Computed values

When a (101)-oriented TaNb4Ga3 surface in I4/mcm, No. 140 (4.5 Å thick film) is calculated with HSE06, the work function is 4.12 eV. When the (101) surface of Ba3In2O4S2 in I4/mmm (12.7 Å film) is calculated with HISS, the electron affinity is 3.54 eV.